First-principles data

1. Al9Tl3N2 (aluminum thallium nitride) (space group P-3m1, #164): DFT (r2SCAN) crystal density 5.734 g/cm^3, average nearest-neighbour interatomic distance 2.453 Å, lattice parameter along the a axis 6.136 Å, lattice constant c 7.851 Å, average distance from the Tl site to its first coordination shell 3.011 Å
2. AlSeF (space group P-1, #2): DFT (LDA) theoretical Eg^dir 2.696 eV
3. Cr4AgHgSe8 (chromium silver mercury selenide) (space group F-43m, #216), collinear uudd ordering: DFT (PBEsol) magnetic moment per atom 0.00 μB/atom
4. MgCd2Te3 (magnesium cadmium telluride) (space group Imm2, #44): DFT (PBEsol) elastic-constant Debye temperature TD 164.8 K
5. HfPd5Al4 intermetallic (space group P4/mmm, #123): HSE03 average DOS within approximately ±0.2 eV of the Fermi level 0.404 states/eV per atom
6. RhAu intermetallic (space group I41/amd, #141): DFT (LDA) average DOS within approximately ±0.2 eV of the Fermi level 1.847 states/eV per atom, average Fermi velocity 2.089 10⁵ m/s, spin polarization ratio near the Fermi energy 1.36 %, largest local spin magnetic moment μ_spin 0.236 μB
7. C6H6N2O2Te (space group P-1, #2), +2% biaxial strain parallel to (001): r²SCAN+D3(BJ) mh* (harmonic average over directions) 2.326 mₑ
8. V5Ru3 intermetallic (space group P4/mmm, #123), under biaxial strain of +2.25% in the (001) plane, other dimensions fixed: r²SCAN+SOC theoretical band gap Eg 0.00 eV